cyclo[CCCHCHCHCH]* on Ru(101̄1) by rev-vdW-DF2 → d_min(C–Ru), adsorbate C to surface Ru 2.08 Å, d_max(C-C) within the adsorbate 1.47 Å